Ag$_2$Ti (P4/nmm, no. 129) | PBEsol (remark: without LO-TO splitting) | highest zone-center phonon frequency: 296 cm⁻¹
φ-In$_2$Ag (I4/mcm, no. 140) | HSE06 (remark: without LO-TO splitting) | highest zone-center phonon frequency: 175 cm⁻¹
Mo$_2$WS$_4$Te$_2$ (Cm, no. 8) | rVV10 (remark: without LO-TO splitting) | highest zone-center phonon frequency: 402 cm⁻¹
TiSi4C5 (I-4), +3.6% biaxial strain in the (001) plane | r2SCAN (remark: without LO-TO splitting) | highest zone-center phonon frequency: 783 cm⁻¹
Ag$_3$AsSe$_4$ (P-43m, no. 215) | BLYP (remark: without LO-TO splitting) | highest zone-center phonon frequency: 185 cm⁻¹
ZrTiVN3 (P312) | PET-OMat-S (machine-learned potential) (remark: without LO-TO splitting) | highest zone-center phonon frequency: 586 cm⁻¹
Ag$_2$LaLi (R-3m, no. 166) | r2SCAN (remark: without LO-TO splitting) | highest zone-center phonon frequency: 350 cm⁻¹
RbCu3TeSe (P3m1) | HSE06 (remark: without LO-TO splitting) | highest zone-center phonon frequency: 305 cm⁻¹